First-principles data

wurtzite AlN (space group P6_3mc, #186), complex of an O-on-N substitution and a Sc-on-Al substitution, in its lowest form at each charge by r2SCAN meta-GGA (remark: not checked against measurements) => relaxation volume for q = -1, EF at the VBM 12.4 Å³, relaxation volume (charge state -1, electron reservoir at the CBM) 5.6 Å³, gradient of formation energy against tensile biaxial strain, (001) plane, charge -1, p-type limit (EF at VBM) -302 meV/%, strain derivative of the defect formation energy for uniaxial stress along [100] (tensile strain positive), charge state -1, EF at the VBM, minimum over defect orientations -116 meV/%, upper limit over orientations of the formation energy vs. tensile strain slope, uniaxial stress along [100], charge -1, Fermi energy at the valence band edge -104 meV/%
N dangling bond backed by two Al and one Ga, with the N replaced by Se, near the Si3N4/polar Al0.25Ga0.75N interfaces, 1.0 Å into the Al0.25Ga0.75N from interface 2, the N face, (000-1), of Al0.25Ga0.75N against Si3N4 by TASK (remark: one site in one model; a metastable level in HSE06; the carrier is trapped on other atoms nearby; its depth differs with its charge; the same calculation in HSE06 missed its lab check) => Fermi level position above the Al0.25Ga0.75N VBM where the stable charge state changes between +1 and 0 0.68 eV
gaseous WHF4, name: tetrafluorohydridotungsten by G0W0@ωB97X-D3(BJ)//ωB97X-D3(BJ) (remark: not checked against measurements) => electron binding energy of occupied level 13, numbered downward from the highest with degenerate levels taken together 18.8 eV, electron binding energy of occupied level 14, numbered downward from the highest with degenerate levels taken together 36.1 eV, electron binding energy of occupied level 15, numbered downward from the highest with degenerate levels taken together 37.1 eV, electron binding energy of occupied level 16, numbered downward from the highest with degenerate levels taken together 38.2 eV
reaction SiH3CH3* → CH3* + SiH3* on Ni-terminated δ-Ni2Si(100) (axes b < a < c) precovered with 7.6 CH3 per nm², 1.05 nm² cell by optB88-vdW//rev-vdW-DF2 (remark: the same calculation in rev-vdW-DF2 missed its lab check on clean surfaces' barriers; the layer rearranges into a higher form than its reference, and a lower one may exist; the search may have missed a lower arrangement of the layer; only an estimate, as no saddle converged; it binds differently on the clean surface; the clean surface's value is doubtful) => transition-state energy relative to that on the clean surface, both referenced to the gas phase 2.85 eV
the reaction Rh(cyclo[C(CHCH3)CHCHCHCH])(cod)* → Rh(cod)* + cyclo[C(CHCH3)CHCHCHCH]* on Rh(211), cod: 1,5-cyclooctadiene by harmonic transition-state theory on r2SCAN+rVV10//rev-vdW-DF2 (remark: the same calculation in rev-vdW-DF2 missed its lab check on barriers; the slab's lower magnetic state isn't used) => log₁₀(k_−1/s⁻¹), reverse step, per site with θ = 1 for each reacting adsorbate, T = 300 °C 2.1
Si(100)-(2×1), with one F on each dimer atom, N atom (bonded to 2 C and Zr; one of 2 alike) of intact adsorbed ZrCp(NMe2)3, coverage 0.85 per nm² by r2SCAN+rVV10 (remark: at best metastable, as a reacted form is lower) => d_N-C 1.45 Å, d_N-Zr 2.06 Å, perpendicular height above the outermost heavy atom of the adsorbate-free substrate 2.9 Å
perovskite SrZrO3 with 1 Sc_Zr and 1 Nb_Zr substitutions in 8 formula units, lowest arrangement found, stress-free, space group P-1, pseudocubic axes a ≤ b ≤ c, single domain at 0 K and fixed strain by r2SCAN+rVV10 with PBEsol's Born charges and ε∞ (remark: not checked against measurements) => εr along c between E = −1 and +1 MV/cm 40.6, ΔPc at 1 MV/cm 3.50 μC/cm2, stored energy density ∫E dP from 0 to 1 MV/cm along c 1.73 J/cm³
Pd2Si (space group P-62m), Cl migration by the interstitial mechanism, on the way Cl takes a site of Pd and pushes that atom out by PBEsol on rescaled r2SCAN geometries (remark: not checked against measurements; the whole cell distorts at a saddle, so it may depend much on the cell's size; the small cell strains the saddle, raising its energy; the barrier within one plane is at rougher settings; one hop wasn't confirmed by a DFT saddle, so a barrier may be higher; a lower path may have been missed) => diffusion barrier in the (001) plane without zero-point correction 2.28 eV, activation energy for migration in the (001) plane including r2SCAN zero-point energy 2.28 eV
the aqueous cleavage of the In-O bond of In(OH)2(H2O)-OSn(OH)3 (a cluster model of an oxide of In, Ga, Zn or Sn, such as IGZO or ITO) by H2O2 (keeping its O-O bond), 3 further explicit waters, etchant at 1 mol/L, an alternative to the lowest path found, a path on which the metal first binds the new group by LC-ωPBE-D3(BJ)/SMD//B3LYP-D4 (remark: this method missed its lab check; the metal has fewer neighbors than in many solids, so may react far more easily than its film; the metal may hold too few waters; ωB97M-V's barriers on metals are below measured ones; forms with a further bridge, which can be much lower, were left out) => free energy of activation ΔG_act (25 °C, max. rise from reactants or any prior minimum) 58.6 kJ mol⁻¹
(111) face of β-PbF2, reaction Pb(HCOO)2* → Pb vacancy + Pb(HCOO)2(g) at a top Pb atom (originally bonded to 7 F), 1.35 nm² cell by ωB97M-V//r2SCAN+rVV10 (remark: not checked against measurements; may include a rearrangement of the surface; the vacancy's form may be peculiar to r2SCAN+rVV10) => E_des of the etch product 2.70 eV
monoclinic HfO2 (space group P21/c), C on O's site next to W on Hf's site, charge +1, spin 1/2, on the O site with 4 Hf at a mean 2.20 Å, about C1 symmetry, nucleus: C with 1 W at 1.91 Å and 3 Hf at 2.33 to 2.44 Å, part of the defect and with the most spin by r2SCAN on HSE06 geometries (remark: this charge is never the stable one) => ∫(ρ↑ − ρ↓) dV over the atom's Voronoi cell 0.661 electrons
reaction Co(iPr-dad)2* → Co(CH3CH(CH3)NCHCNCH(CH3)CH3)(iPr-dad)* + H* on Si-terminated CoSi2(111) precovered with 4.0 I per nm², 1.49 nm² cell, iPr-dad: 1,4-diisopropyl-1,4-diazabutadiene by harmonic transition-state theory on RPBE//rev-vdW-DF2 (remark: may be too fast, as any rise to the separated fragments isn't counted) => log10 γ (reaction probability per gas-phase collision with the surface, no blocking by the layer, 300 °C) -29.6
the aqueous cleavage of the Si-H bond of SiH2(NH2)-H (a cluster model of hydrogen-rich nitride or polysilazane) by F⁻, 3 further explicit waters, etchant at 1 mol/L, associative path by ωB97M-V/C-PCM//B3LYP-D4 (remark: this method missed its lab check) => free energy of activation ΔG_act (25 °C, max. rise from reactants or any prior minimum) 62.6 kJ mol⁻¹, log10(k_Eyring/s⁻¹) per bond at 25 °C with 1 mol/L etchant 1.8
amorphous mixed oxide of indium, gallium and zinc in the atomic proportions 1:4:1, O atom (of a hydroxyl; neighbours Zn at 2.09 Å (which has 4 O), In at 2.13 Å (5 O), Zn at 2.22 Å (5 O); H at 1.041 Å; 1.04 Å from the defect) at interstitial H (charge -1; as a hydroxyl; nearest metals Zn at 2.4 Å, Ga at 2.5 Å, In at 2.6 Å, Zn at 2.7 Å and Zn at 2.7 Å) by HSE06 ΔSCF on r2SCAN geometries (remark: a learned potential made the glass; it may ionize in a larger cell; metals trap two of the electrons, and in HSE06 such forms are almost never as stable as charge +1; without the cell's charged background, about 0.2 eV higher per unit of positive charge) => O 1s core-level shift (CLS) from the mean O binding energy in the pristine film -0.32 eV
Si2CN4 (space group Aea2), vanadium (V, which isn't a vacancy) on Si's site by r2SCAN with HSE06 band edges (remark: such peaks were too low in GaN; this method missed its lab check on levels) => luminescence peak if a centre of charge -1 captures a hole radiatively 2.30 eV
bare β-Si3N4(10-10), surface Si atom (bonded to 3 N, and to O of the adsorbate; 0.3 Å above the adsorbate-free surface's top heavy atom; one of 2 alike) beside reacted acetic acid (split into C2H3O2 (on Si) and H (on N)), coverage 0.76 per nm² by r2SCAN on r2SCAN+rVV10 geometries (remark: other products may be lower) => ground-state Bader charge of Si 3.11 e, Bader charge on core-ionised Si, counting the hole's positive charge 3.14 e, range of initial-state Si 2p3/2 core-level shifts among like atoms (max − min) 0.10 eV